Calculated properties

ordered Cs$_{0.5}$Rb$_{0.5}$AgS$_{3}$ [C2, #5] | DFT (LDA) | electron effective mass 0.32 m₀
CuYbSb$_{2}$, film, in (100) orientation,, about 13 Å thick, with Y for the outermost Yb | DFT (PBEsol) (remark: doubtful) | density of electronic states g(E) within roughly 0.2 eV on either side of the Fermi level 0.784 states/eV per atom